DFT results

the reaction CF3C(O)2CHC(CF3)O* → hfac* + O* on Rh(211), hfac: hexafluoroacetylacetonate by r²SCAN+rVV10//rev-vdW-DF2 (remark: the same calculation in rev-vdW-DF2 missed its lab check; the slab's lower magnetic state isn't used) → E<sub>a</sub> from the adsorbed reactant 0.62 eV
the gas-phase dissociative ionization e⁻ + MoF2Cl4 → MoFCl4 + F⁺ + 2 e⁻ by r²SCAN-D4//ωB97X-D3(BJ) (remark: not checked against measurements) → thermodynamic threshold (T = 0 K) 20.88 eV
reduced-density amorphous InGaZnO<sub>4</sub> (ρ = 5.24 g cm⁻³), O atom (bonded to 2 In and 2 Zn; 2.70 Å from the defect) at interstitial H (charge -1; as H on metal; nearest metals Zn at 1.6 Å, Zn at 1.7 Å, Ga at 3.0 Å, In at 3.1 Å and Zn at 3.1 Å) by r²SCAN (remark: not checked against measurements; a learned potential made the glass; usually not the lowest form at this charge; includes a lasting rearrangement of the glass; without the cell's charged background, about 0.2 eV higher per unit of positive charge; with the core hole its sign may differ) → initial-state O 1s core-level shift (CLS) from the mean O binding energy in the defect-free film -0.33 eV, change in the atom's initial-state O 1s binding energy on introducing the defect -0.29 eV
V_O with added Cl near the a-HfO<sub>2</sub>/a-In<sub>2</sub>O<sub>3</sub> interface, in the amorphous HfO<sub>2</sub>, 1.0 Å away from interface 1 by HISS (remark: one site in one model; includes a wider rearrangement of the stack; the same calculation in HSE06 missed its lab check) → +3/+1 trap level above the valence band edge of amorphous In<sub>2</sub>O<sub>3</sub> 1.41 eV
the gas-phase ligand exchange BCl3 + SiH2I2 → BCl2I + SiH2ClI by transition-state theory with Eckart tunneling on ωB97M-V//ωB97X-D3(BJ) (remark: not checked against measurements) → log10 of the high-pressure-limit rate constant (cm³ molecule⁻¹ s⁻¹) at 100 °C -32.6, log10 of the high-pressure-limit rate constant (cm³ molecule⁻¹ s⁻¹) at 200 °C -28.8, log10 of the high-pressure-limit rate constant (cm³ molecule⁻¹ s⁻¹) at 300 °C -26.3, log10 of the high-pressure-limit rate constant (cm³ molecule⁻¹ s⁻¹) at 400 °C -24.5
reaction Ni(Me-amd)2(g) + 2 SiH3N(CH3)2(g) → NiSi2(s) + 2 HMe-amd(g) + 2 CH3NCH2(g) + 3 H2(g), HMe-amd: N,N'-dimethylacetamidine, Me-amd: N,N'-dimethylacetamidinate by ωB97M-V with measured sublimation enthalpies and rev-vdW-DF2's formation energy of the solid (remark: this method missed its lab check) → Δ<sub>r</sub>H(298 K) -0.06 eV
adsorbed SiH on Mo(110) with preadsorbed Br at 6.2 atoms/nm², lateral cell area: 1.12 nm² by r²SCAN+rVV10//rev-vdW-DF2 (remark: the same calculation in rev-vdW-DF2 missed its lab check on clean surfaces) → energy of formation from SiH<sub>4</sub>(g) and H<sub>2</sub>(g) -1.12 eV, adsorption energy difference from the bare surface (positive if weaker) 0.50 eV
dried amorphous SiO2, with strained, exposed Si and 1.4 free OH per nm², reaction PH2(tBu) → PH2* + tBu* (opening one of the surface's Si-O bonds; PH2(tBu) = (tert-butyl)phosphine), 1.45 nm² cell by rev-vdW-DF2//r²SCAN+rVV10 (remark: not checked against measurements; one patch of a glass that a learned potential made; the slab has a lower form) → annealed-surface reaction energy, separated reactants to adsorbed products -0.72 eV